* a free-standing (001) film of 6 cation layers cut from tetragonal (P42/nmc) Hf0.5Zr0.5O2, indexed on a 3.6 × 3.6 × 5.2 Å cell, Hf and Zr in alternate planes, at +1.5% biaxial strain, bare: PBEsol on r2SCAN+rVV10 geometries (remark: not checked against measurements; it may have no barrier to the lower form; only metastable) specific surface energy (mean of both faces, relative to the equally strained crystal) 1.3 J/m², energy with respect to strain-free monoclinic bulk (P21/c) 499.9 meV per cation, abs(E_vac(top face) − E_vac(bottom face)) 0.00 eV
* loss of H⁺ from [Co(CH₂N₅)(H₂O)₅]²⁺ to form [Co(CH₂N₅)(OH)(H₂O)₄]⁺ in aqueous solution, ligand, in any protonation state: 5-aminotetrazolate: ωB97M-V/SMD//B3LYP-D4 with 12 explicit outer waters (remark: this method missed its lab check; the method's mean absolute error on like measurements is 1.6 log units; a ligand is largely a radical, so the oxidation state is only formal) ionisation constant pKa at 25 °C 6.2, ΔG°_rxn(25 °C) 35.2 kJ mol⁻¹